Calculated properties

formula; symmetry; functional; result
SrSn3; #99; r2SCAN meta-GGA; "unscreened free-electron (Drude) plasma energy 3.36 eV; lowest principal unscreened plasma frequency 2.21 eV; energy of the lowest-lying plasmon 12.41 eV; quasi-static Q_LSPR (−ε_1/ε_2) at 633 nm 0.28; opaque-surface solar absorptance α_sol 32 %; visible light transmission (VLT) through a 10 nm film 18 %"
Ho2ReO5; I4/m; r2SCAN meta-GGA; E_form -3.11 eV per atom
PdCu8; I4/mmm; r2SCAN meta-GGA; "C_abs/V of a small sphere in water (400–700 nm) 24 μm²/μm³; C_abs/V of a small sphere in water (700–1350 nm) 3.2 μm²/μm³"
Y3Mg3RhPdCu; #174; r2SCAN meta-GGA; V/N 21.1 Å3/atom
Fe4CoGa2; #166; r2SCAN meta-GGA; "real permittivity ε′ at 633 nm -3.7; ε_2 at 633 nm 18"
ScNi2In; #51; r2SCAN meta-GGA; "3d orbital population per Sc atom (occupied states) 1.9; mean energy of the filled scandium 3d states measured from the Fermi level -2.16 eV; 3d orbital population per Ni atom (occupied states) 8.9; mean energy of the filled nickel 3d states measured from the Fermi level -1.94 eV; 5s orbital population per In atom (occupied states) 1.2; mean energy of the filled indium 5s states measured from the Fermi level -6.23 eV"
Ag6AmF12; #2; r2SCAN meta-GGA; Am spin moment magnitude (with SOC) 4.39 Bohr magnetons
CrCoGe; #62; r2SCAN meta-GGA; "nearest-neighbour bond length d(Co–Ge) 2.32 angstrom; nearest-neighbour bond length d(Cr–Ge) 2.60 angstrom"
Ca3Cu4Sn7; #12; r2SCAN meta-GGA; "average Ca Bader charge 1.38 e; average Cu Bader charge -0.47 e; average Sn Bader charge -0.32 e"
SrPu2O8; #12; r2SCAN meta-GGA; electron band mass 4.20 m0
RuBiAs; #14; r2SCAN meta-GGA; DOS at the Fermi level 0.49 per eV per atom
Ra3CaTa2O9; #164; r2SCAN meta-GGA; "conduction-band effective mass parallel to the ab plane 0.82 m0; effective electron mass in the c direction 1.2 m0"
NaLa2InS5; Cmc21; r2SCAN meta-GGA; "5d orbital population per La atom (occupied states) 1.7; 4f orbital population per La atom (occupied states) 0.2; occupied La 4f band center relative to the valence band maximum -1.35 eV; 5s orbital population per In atom (occupied states) 0.9; occupied In 5s band center relative to the valence band maximum -6.44 eV; 5p orbital population per In atom (occupied states) 1.6"
Sr2PdAu3As4; P-4m2; r2SCAN meta-GGA; "4p orbital population per As atom (occupied states) 3.9; mean energy of the filled arsenic 4p states measured from the Fermi level -3.71 eV"
C11H13BrN2O2S2; #2; r2SCAN+rVV10; "2p orbital population per N atom (occupied states) 3.3; occupied N 2p band center relative to the valence band maximum -5.63 eV; 3p orbital population per S atom (occupied states) 4.0; occupied S 3p band center relative to the valence band maximum -2.34 eV; 4p orbital population per Br atom (occupied states) 5.0; occupied Br 4p band center relative to the valence band maximum -3.05 eV"
Na4NiF6; #167; HSE06 hybrid DFT; maximum absolute site-projected moment within Ni spheres 1.74 Bohr magnetons